Computed values

Compound  System  Theory  Remark  Reactive adsorption energy E$_{ads}$ vs. gas-phase adsorbate (more negative = stronger binding) [eV]
BuPO3H2 adsorbed on Si(100)-(2×1), with one Cl on each dimer atom  coverage 0.42 per nm², reacted: 1 of its O on 1 Si, Cl came loose from the slab, and in the surface 1 Si-Cl bond opened  r2SCAN+rVV10  not checked against measurements; other products may be lower  -0.91
EtSH adsorbed on hydroxylated wurtzite ZnO(0001), with 5.6 bridging OH per nm²  coverage 0.92 per nm², reacted: split into C2H5S (on Zn) and H (on O), 1 S-H bond opened  r2SCAN+rVV10  not checked against measurements; the slab has an unscreened polarization field; other products may be lower  -1.95
hexafluoroacetylacetone (enol) adsorbed on α-cristobalite SiO2(101) with 2.4 OSiMe3 and 2.4 OH per nm²  coverage 0.61 per nm², reacted: C6H5O2F6 (with CH3 from the surface, on Si), 1 O-H bond opened and 1 O-H bond formed  ωB97M-V//r2SCAN+rVV10  not checked against measurements; one of several forms of this termination; other products may be lower  -2.00
NH$_{3}$ adsorbate on a hydroxylated TiO$_{2}$(001) anatase surface with a terminal OH coverage of 4.7 per nm²  coverage 0.78 per nm², reacted: NH4 (with H from the surface, unbound)  rev-vdW-DF2//r2SCAN+rVV10  not checked against measurements; the real surface's reconstruction is left out; other products may be lower  -0.94
SiH$_{2}$I$_{2}$ adsorbed on the bare a-InGaZnO$_{4}$ surface (a = amorphous)  coverage 0.86 per nm², reacted: split into SiH2I (on O) and I (on Zn), 1 I-Si bond opened  HSE06-D3//r2SCAN+rVV10  not checked against measurements; one small patch, and a learned potential made the glass; other products may be lower  -3.54
CF$_{3}$/H(1 ML, fcc)/Ru(0001)  coverage 0.99 per nm², reacted: CHF3 (with H from the surface, unbound)  rev-vdW-DF2  not checked against measurements; other products may be lower  -2.04
HexSH adsorbed on hydroxylated monoclinic ZrO2(-111), with 4.5 bridging OH per nm²  coverage 0.75 per nm², reacted: split into C6H13S (on Zr) and H (on O), 1 S-H bond opened  HSE06-D3//r2SCAN+rVV10  not checked against measurements; other products may be lower  -1.63
H$_{2}$O on an initially clean (10$\bar{1}$0) surface of GaN  coverage 1.01 per nm², reacted: split into OH (on Ga) and H (on N), 1 O-H bond opened  ωB97M-V//r2SCAN+rVV10  not checked against measurements  -2.50
adsorbed Cl$_{2}$ on bare Ir(111)  coverage 0.98 per nm², reacted: split into 2 × Cl (on Ir), 1 Cl-Cl bond opened  rev-vdW-DF2  the same calculation in r2SCAN+rVV10 missed its lab check  -3.41
adsorbed H$_{2}$Se on bare Mo(110)  coverage 0.89 per nm², reacted: split into Se (on Mo) and 2 × H (on Mo), 2 Se-H bonds opened  r2SCAN+rVV10  this method missed its lab check; other products may be lower  -5.26
HF on the α-Al$_{2}$O$_{3}$(0001) facet, hydroxylated with 5.1 terminal and 5.1 bridging OH per nm²  coverage 0.73 per nm², reacted: split into F (on Al) and OH2 (with OH from the surface, unbound), 1 F-H bond opened  HSE06-D3//r2SCAN+rVV10  not checked against measurements; other products may be lower  -1.37
atomic O adsorbed on β-Si3N4(0001) with 6.0 Si-H and 6.0 NH per nm²  coverage 0.67 per nm², reacted: OH (with H from the surface, on Si)  r2SCAN+rVV10  not checked against measurements; other products may be lower  -6.53
HCl on the clean bixbyite Y$_{2}$O$_{3}$(111) surface  coverage 0.52 per nm², reacted: split into Cl (on Y) and H (on O), 1 Cl-H bond opened  ωB97M-V//r2SCAN+rVV10  not checked against measurements; other products may be lower  -3.67
SiH$_{2}$Cl$_{2}$ on an initially clean (10$\bar{1}$0) surface of AlN  coverage 1.08 per nm², reacted: split into SiH2Cl (on Al and N) and Cl (on Al), 1 Si-Cl bond opened  HSE06-D3//r2SCAN+rVV10  not checked against measurements; other products may be lower  -4.26
trisilylamine adsorbed on bare W(110)  coverage 0.88 per nm², reacted: split into Si3NH8 (on W) and H (on W), 1 Si-H bond opened  vdW-DF2  the same calculation in r2SCAN+rVV10 missed its lab check; other products may be lower  -3.18
ClF$_{3}$ adsorbed on a bare Si$_{0.5}$Ge$_{0.5}$(100) slab, p(2×2), dimers buckled  coverage 0.82 per nm², reacted: split into Cl (on Ge) and 3 × F (on Si), 3 Cl-F bonds opened  RPBE-D3//r2SCAN+rVV10  the same calculation in r2SCAN+rVV10 missed its lab check; one random arrangement of the alloy  -12.50
HF adsorbed on amorphous HfO$_{2}$ (F: 6.7 nm⁻²)  coverage 0.84 per nm², reacted: split into F (on Hf) and H (on O), 1 F-H bond opened  HSE06-D3//r2SCAN+rVV10  not checked against measurements; one small patch, and a learned potential made the glass; the surface is metastable, as it has a lower form; other products may be lower  -1.44
HCl adsorbed on bare rutile-phase GeO$_{2}$(110)  coverage 0.93 per nm², reacted: split into Cl (on Ge) and H (on O), 1 Cl-H bond opened  r2SCAN+rVV10  not checked against measurements; depends on the slab's thickness  -1.85
H$_{2}$O$_{2}$ on O-capped TiN(111), one full O layer on the next layer's N sites  coverage 1.08 per nm², reacted: split into 2 × OH (on Ti), 1 O-O bond opened  r2SCAN+rVV10  not checked against measurements; an idealized termination; other products may be lower  -4.81
HBr on the bare p(2×2)-reconstructed Ge(100) surface with buckled dimers  coverage 0.78 per nm², reacted: split into Br (on Ge) and H (on Ge), 1 Br-H bond opened  r2SCAN+rVV10  this method missed its lab check  -2.15
O2 adsorbed on Co(0001), with a full layer of H in fcc hollows  coverage 1.19 per nm², reacted: O2H (with H from the surface, on Co)  rev-vdW-DF2  not checked against measurements; other products may be lower  -1.02
Cl$_{2}$ adsorbed on a freestanding MoS$_{2}$ monolayer with one S vacancy per 16 top-layer S sites  coverage 0.72 per nm², reacted: split into Cl (unbound) and Cl (on Mo), 1 Cl-Cl bond opened  rev-vdW-DF2//r2SCAN+rVV10  not checked against measurements; other products may be lower  -2.37
SiH2Cl2 adsorbed on bare bixbyite In2O3(111)  coverage 0.56 per nm², reacted: split into SiH2Cl (on O) and Cl (on In), 1 Si-Cl bond opened  ωB97M-V//r2SCAN+rVV10  not checked against measurements; other products may be lower  -3.24
SiH$_{2}$Cl$_{2}$/β-Ga$_{2}$O$_{3}$(010) adsorption system, bare surface  coverage 0.73 per nm², reacted: split into SiH2 (on O) and 2 × Cl (on Ga), 2 Si-Cl bonds opened  ωB97M-V//r2SCAN+rVV10  not checked against measurements; the surface is metastable, as it has a lower form; other products may be lower  -4.17
W(NtBu)2(NMe2)2 adsorbed on bare cubic TaN(100), distorted  coverage 0.65 per nm², reacted: split into WC10H24N3 (on N and Ta) and C2H6N (on Ta), 1 W-N bond opened  rev-vdW-DF2  the same calculation in r2SCAN+rVV10 missed its lab check; the thin slab distorts; the surface is metastable, as it has a lower form; other products may be lower  -4.41
Cl2 adsorbed on bare Cu(111)  coverage 1.14 per nm², reacted: split into 2 × Cl (on Cu), 1 Cl-Cl bond opened  vdW-DF2  the same calculation in r2SCAN+rVV10 missed its lab check  -3.54
Si2H6 adsorbed on bare Ta(110)  coverage 0.81 per nm², reacted: split into Si2H2 (on Ta) and 4 × H (on Ta), 4 Si-H bonds opened  RPBE  the same calculation in r2SCAN+rVV10 missed its lab check  -5.69
CF adsorbed on bare RuAl(110)  coverage 1.00 per nm², reacted: split into C (on Al and Ru) and F (on Al and Ru), 1 C-F bond opened  rev-vdW-DF2  the same calculation in r2SCAN+rVV10 missed its lab check; other products may be lower  -6.11